{"formula": "CaCu2P2", "sg": "I4/mmm", "case": "(101) surface, ending in half a plane of Ca over Cu", "xc": "r2SCAN meta-GGA", "work function [eV]": 1.97}
{"formula": "α-quartz silica", "case": "pair made of an As-for-Si substitution and a C-for-Si substitution", "xc": "r2SCAN meta-GGA", "remark": "the host may rearrange around As_Si–C_Si(-1)", "metastable transition level above valence band (0/-1) [eV]": 2.73}
{"formula": "orthorhombic Mg3SeS2(010) slab", "sg": "Immm", "case": "top layer Mg3SeS2, then Mg3SeS2, from the bulk band edges", "xc": "r2SCAN meta-GGA", "ionization potential [eV]": 5.31}
{"formula": "monoclinic BaSc2Si3O10", "sg": "P21/m", "case": "La-for-Ba substitution", "xc": "r²SCAN with HSE06 band edges", "transition level above valence band (+1/0) [eV]": 5.54, "transition level below conduction band (+1/0) [eV]": 1.30, "transition level above valence band (0/-1) [eV]": 5.96, "transition level below conduction band (0/-1) [eV]": 0.88}
{"formula": "rhombohedral NiCr3(SO4)6", "sg": "R3", "xc": "r2SCAN meta-GGA", "magnetisation [T]": 0.17, "spin polarisation at Fermi level [%]": 100}
{"formula": "cubic carbon", "sg": "Fd-3m", "case": "pair made of Mg at a substitutional site and S at a substitutional site", "xc": "HSE06 hybrid DFT", "metastable transition level above valence band (0/-1) [eV]": 5.25, "metastable transition level below conduction band (0/-1) [eV]": 0.06, "metastable transition level above valence band (-1/-2) [eV]": 5.24, "metastable transition level below conduction band (-1/-2) [eV]": 0.07}
{"formula": "monoclinic Ca2TaVO6(010) slab", "sg": "P21/c", "case": "top layer 2 O, then Ca", "xc": "r²SCAN+U", "outer atoms move out from slab middle (O) [Å]": -0.24}
{"formula": "trigonal Al4Cr2O9(0001) slab", "sg": "P-3c1", "case": "top layer Al, then 3 O", "xc": "r²SCAN+U", "outer atoms move out from slab middle (Al) [Å]": -0.74}
{"formula": "tetragonal SrMg3SiN4", "sg": "I41/a", "case": "Mg vacancy defect, Wyckoff position 16f (0.02, 0.41, 0.56)", "xc": "r²SCAN with HSE06 band edges", "unpaired electrons (charge -1)": 1, "unpaired electrons (charge -2)": 0.00}
{"formula": "chalcopyrite InGaAs2", "case": "As self-interstitial", "xc": "r²SCAN+rVV10 with HSE06 band edges", "remark": "further charges may be stable", "transition level above valence band (+1/-1) [eV]": 0.77, "transition level below conduction band (+1/-1) [eV]": 0.09}
{"formula": "cubic Ca3AsN(110) slab", "case": "top layer half a layer of Ca, then CaAsN", "xc": "r2SCAN meta-GGA", "remark": "The ionisation energy lies outside the usual range, so it may be wrong", "outer atoms move out from slab middle (Ca) [Å]": -0.53}
{"formula": "monoclinic K2Y4Cu4Se9(001) slab", "sg": "C2/m", "case": "top layer Cu, then Se, from the bulk band edges", "xc": "r2SCAN meta-GGA", "ionization potential [eV]": 4.83}
{"formula": "orthorhombic UO2Cl", "sg": "Cmcm", "xc": "r²SCAN+rVV10", "computed least direct gap [eV]": 1.03, "computed band gap with spin-orbit coupling [eV]": 0.81}
{"formula": "monoclinic SrCa3Hf4O12", "sg": "Pm", "case": "Ca-on-Sr antisite, at the chemical potential limit most favorable to the defect", "xc": "r²SCAN with HSE06 band edges", "formation energy with Fermi level at valence band top (charge 0) [eV]": -0.05}
{"formula": "hexagonal InGaO3", "sg": "P63/mmc", "case": "interstitial O", "xc": "r²SCAN with HSE06 band edges", "zero phonon line (electron capture at charge +1) [eV]": 2.14, "relaxation energy (electron capture at charge +1) [eV]": 1.62}
{"formula": "monoclinic pentabismuth heptaoxide nitrate", "sg": "P21/c", "case": "Bi vacancy defect, Wyckoff 4e, x = 0.3, y = 0.56, z = 0.41, equilibrated with the competing phases the compound would decompose into", "xc": "r²SCAN with HSE06 band edges", "formation energy with Fermi level in mid gap [eV]": 1.80}
{"formula": "orthorhombic TiNi2Cu(001) slab", "sg": "Pmmn", "case": "top layer Ti, then Cu", "xc": "r2SCAN meta-GGA", "outer atoms move out from slab middle (Ti) [Å]": -0.17}
{"formula": "orthorhombic LaCoZn2(001) slab", "sg": "Cmcm", "case": "top layer Zn, then LaCo", "xc": "r2SCAN meta-GGA", "outer atoms move out from slab middle (Zn) [Å]": -0.20}
{"formula": "tetragonal Mg2HgZnS4", "sg": "I-42m", "case": "Zn vacancy defect, at the chemical potential limit most favorable to the defect", "xc": "r²SCAN with HSE06 band edges", "remark": "further charges may be stable", "formation energy with Fermi level at valence band top (charge +4) [eV]": 0.57, "formation energy with Fermi level at valence band top (charge +3) [eV]": 0.72, "formation energy with Fermi level at valence band top (charge +2) [eV]": 0.54, "formation energy with Fermi level at valence band top (charge 0) [eV]": 2.24, "formation energy with Fermi level at valence band top (charge -1) [eV]": 3.63, "formation energy with Fermi level at valence band top (charge -2) [eV]": 5.09}
{"formula": "triclinic lithium ditungstate", "sg": "P-1", "case": "F-for-O substitution, Wyckoff 2i, at 0.08 0.71 0.87 in direct coordinates", "xc": "r²SCAN with HSE06 band edges", "unpaired electrons (charge +1)": 0.00, "unpaired electrons (charge 0)": 1}
{"formula": "monoclinic Na2ZrSe3", "sg": "C2/m", "xc": "r2SCAN meta-GGA", "energy above hull [meV/atom]": 0.0, "cohesive energy [eV/atom]": 4.12, "density [g/cm³]": 4.32}
{"formula": "monoclinic Ti2VC2", "sg": "C2/m", "xc": "r2SCAN meta-GGA", "formation energy [eV/atom]": -0.76}
{"formula": "gallium arsenide", "case": "Pt at an interstitial site, at the chemical potential limit most favorable to the defect", "xc": "r²SCAN with HSE06 band edges", "remark": "further charges may be stable", "formation energy with Fermi level in mid gap [eV]": 2.77}
{"formula": "monoclinic tantalum pentoxide", "sg": "Cm", "case": "S-for-O substitution, Wyckoff site 2a, (x, y, z) = (0.59, 0, 0.37), atomic chemical potentials minimizing the defect formation energy", "xc": "r²SCAN with HSE06 band edges", "remark": "further charges may be stable", "formation energy with Fermi level in mid gap [eV]": 0.14}